Relaxed structures from a DFT study of the etch step (*P)2(*PH)GaCl → the surface without it + GaCl(g) (GaCl leaving; once the site has reacted with 1 HCl) on bare GaP(110)

They can include metastable forms and reference structures, such as a clean host or a free molecule. Learned potentials proposed many of the starting structures, and made any amorphous part.

A slab (ClGa30HP30), relaxed in r2SCAN+rVV10 with the first 24 atoms held:
62
Lattice="11.5331 0 0 0 10.8735 0 0 0 22.5" pbc="T T F"
P 1.923 1.507 6
P 5.767 1.509 6
P 9.61 1.507 6
P 1.922 6.945 6.001
P 5.767 6.945 6
P 9.611 6.945 6.001
Ga 0 0.376 6.609
Ga 3.845 0.375 6.609
Ga 7.688 0.375 6.609
Ga 0 5.812 6.609
Ga 3.845 5.813 6.609
Ga 7.689 5.813 6.609
Ga 1.923 2.694 8.055
Ga 5.767 2.695 8.055
Ga 9.611 2.694 8.055
P 0 4.058 8.123
P 3.844 4.06 8.124
P 7.689 4.06 8.124
Ga 1.922 8.131 8.055
Ga 5.767 8.131 8.055
Ga 9.611 8.131 8.055
P 0 9.496 8.125
P 3.844 9.496 8.125
P 7.689 9.496 8.125
Ga 7.696 0 10.042
P 1.923 1.377 10.041
P 5.76 1.359 10.022
P 9.615 1.372 10.044
Ga 0.002 5.432 10.046
Ga 3.839 5.449 10.046
Ga 7.69 5.453 10.042
P 1.916 6.824 10.049
P 9.62 6.819 10.041
P 5.764 6.829 10.056
Ga 0.008 10.867 10.056
Ga 3.828 10.857 10.071
Ga 5.755 2.752 11.919
Ga 1.925 2.656 12.043
Ga 9.616 2.69 12.022
P 0.007 4.041 11.956
P 3.823 4.067 11.97
P 7.699 4.058 11.957
Ga 1.937 8.133 12.047
Ga 9.633 8.124 12.032
P 0.009 9.51 11.995
P 3.833 9.529 12.004
P 7.693 9.469 11.951
Ga 5.729 8.136 12.064
Ga 7.842 0.3 13.481
Ga 0.03 0.389 13.531
Ga 0.004 5.792 13.47
Ga 3.837 5.825 13.496
Ga 7.687 5.817 13.468
P 5.749 1.287 13.783
Ga 3.671 0.045 13.91
P 9.636 1.538 14.121
P 1.911 1.558 14.115
P 1.906 6.935 14.097
P 5.775 6.933 14.107
P 9.616 6.93 14.08
H 5.891 2.151 14.894
Cl 3.869 9.741 15.735

A slab (ClGa30HP30), relaxed in r2SCAN+rVV10 with the first 24 atoms held:
62
Lattice="11.5331 0 0 0 10.8735 0 0 0 22.5" pbc="T T F"
P 1.923 1.507 6
P 5.767 1.509 6
P 9.61 1.507 6
P 1.922 6.945 6.001
P 5.767 6.945 6
P 9.611 6.945 6.001
Ga 0 0.376 6.609
Ga 3.845 0.375 6.609
Ga 7.688 0.375 6.609
Ga 0 5.812 6.609
Ga 3.845 5.813 6.609
Ga 7.689 5.813 6.609
Ga 1.923 2.694 8.055
Ga 5.767 2.695 8.055
Ga 9.611 2.694 8.055
P 0 4.058 8.123
P 3.844 4.06 8.124
P 7.689 4.06 8.124
Ga 1.922 8.131 8.055
Ga 5.767 8.131 8.055
Ga 9.611 8.131 8.055
P 0 9.496 8.125
P 3.844 9.496 8.125
P 7.689 9.496 8.125
P 1.917 1.374 10.038
P 5.761 1.382 10.044
P 9.616 1.367 10.039
Ga 0.005 5.436 10.049
Ga 3.828 5.442 10.04
Ga 7.706 5.449 10.033
P 5.767 6.803 10.029
Ga 7.685 0.003 10.056
P 1.918 6.827 10.057
P 9.619 6.827 10.053
Ga 0.005 10.859 10.06
Ga 3.837 10.872 10.063
P 3.83 4.026 11.936
P 7.693 4.028 11.919
Ga 5.734 8.223 11.914
Ga 9.627 2.671 12.025
P 0.011 4.041 11.954
Ga 9.612 8.149 12.038
Ga 1.95 8.155 12.044
P 0.007 9.504 12.009
P 7.69 9.518 12.007
P 3.832 9.562 12.002
Ga 1.921 2.63 12.059
Ga 5.759 2.654 12.061
Ga 0.035 0.402 13.538
Ga 7.67 0.428 13.531
Ga 3.643 5.703 13.485
Ga 7.863 5.7 13.467
Ga 0.001 5.773 13.479
P 5.759 6.701 13.79
Ga 3.874 0.155 13.887
P 1.95 1.517 14.111
P 9.622 1.528 14.092
P 5.765 1.555 14.105
P 1.872 6.961 14.137
P 9.64 6.951 14.123
H 5.746 7.579 14.897
Cl 4.005 9.605 15.587

A slab (ClGa30HP30), relaxed in r2SCAN+rVV10 with the first 24 atoms held:
62
Lattice="11.5331 0 0 0 10.8735 0 0 0 25" pbc="T T F"
P 1.923 1.507 6
P 5.767 1.509 6
P 9.61 1.507 6
P 1.922 6.945 6.001
P 5.767 6.945 6
P 9.611 6.945 6.001
Ga 0 0.376 6.609
Ga 3.845 0.375 6.609
Ga 7.688 0.375 6.609
Ga 0 5.812 6.609
Ga 3.845 5.813 6.609
Ga 7.689 5.813 6.609
Ga 1.923 2.694 8.055
Ga 5.767 2.695 8.055
Ga 9.611 2.694 8.055
P 0 4.058 8.123
P 3.844 4.06 8.124
P 7.689 4.06 8.124
Ga 1.922 8.131 8.055
Ga 5.767 8.131 8.055
Ga 9.611 8.131 8.055
P 0 9.496 8.125
P 3.844 9.496 8.125
P 7.689 9.496 8.125
Ga 7.696 -0.001 10.042
P 1.924 1.377 10.041
P 5.76 1.358 10.022
P 9.615 1.372 10.044
Ga 0.002 5.432 10.046
Ga 3.839 5.449 10.046
Ga 7.69 5.453 10.042
P 1.916 6.824 10.049
P 9.62 6.819 10.041
P 5.764 6.829 10.056
Ga 0.008 10.867 10.056
Ga 3.828 10.857 10.071
Ga 5.755 2.752 11.919
Ga 1.925 2.656 12.043
Ga 9.616 2.69 12.022
P 0.007 4.041 11.956
P 3.823 4.067 11.97
P 7.699 4.058 11.957
Ga 1.937 8.133 12.047
Ga 9.633 8.124 12.033
P 0.009 9.51 11.995
P 3.833 9.528 12.003
P 7.694 9.469 11.951
Ga 5.729 8.135 12.064
Ga 7.843 0.3 13.481
Ga 0.031 0.389 13.531
Ga 0.004 5.792 13.47
Ga 3.837 5.824 13.496
Ga 7.687 5.816 13.468
P 5.749 1.286 13.784
Ga 3.671 0.044 13.91
P 9.636 1.538 14.121
P 1.911 1.558 14.115
P 1.906 6.935 14.097
P 5.775 6.932 14.107
P 9.616 6.93 14.08
H 5.891 2.151 14.894
Cl 3.868 9.74 15.734

A slab (Ga29HP30), relaxed in r2SCAN+rVV10 with the first 24 atoms held:
60
Lattice="11.5331 0 0 0 10.8735 0 0 0 25" pbc="T T F"
P 1.923 1.507 6
P 5.767 1.509 6
P 9.61 1.507 6
P 1.922 6.945 6.001
P 5.767 6.945 6
P 9.611 6.945 6.001
Ga 0 0.376 6.609
Ga 3.845 0.375 6.609
Ga 7.688 0.375 6.609
Ga 0 5.812 6.609
Ga 3.845 5.813 6.609
Ga 7.689 5.813 6.609
Ga 1.923 2.694 8.055
Ga 5.767 2.695 8.055
Ga 9.611 2.694 8.055
P 0 4.058 8.123
P 3.844 4.06 8.124
P 7.689 4.06 8.124
Ga 1.922 8.131 8.055
Ga 5.767 8.131 8.055
Ga 9.611 8.131 8.055
P 0 9.496 8.125
P 3.844 9.496 8.125
P 7.689 9.496 8.125
Ga 3.811 0.011 10.034
Ga 7.677 -0.001 10.049
P 1.899 1.355 9.951
P 5.757 1.367 10.046
P 9.603 1.382 10.048
P 1.964 6.787 10.03
P 9.631 6.768 10.028
Ga 11.502 10.86 10.026
Ga 0.053 5.388 10.078
Ga 3.897 5.421 10.076
Ga 7.672 5.464 10.066
P 5.738 6.929 10.142
P 11.453 9.377 11.857
Ga 2.119 2.482 11.985
Ga 9.735 2.69 12.043
P 0.173 3.952 12.003
P 3.937 3.991 12.005
P 7.771 4.044 11.968
Ga 1.887 8.119 11.977
Ga 9.527 8.067 11.998
P 7.683 9.546 12.006
Ga 5.885 2.63 12.051
P 3.538 9.818 12.114
Ga 5.635 8.356 12.214
Ga 0.296 0.197 13.347
Ga 7.679 5.827 13.447
Ga 8.06 0.414 13.515
P 2.608 0.579 13.504
Ga 0.027 5.766 13.451
Ga 3.835 5.803 13.457
P 6.045 1.374 14.048
P 1.92 6.945 14.049
P 10.022 1.47 14.088
P 5.741 6.942 14.106
P 9.627 6.903 14.06
H 6.63 2.473 14.747
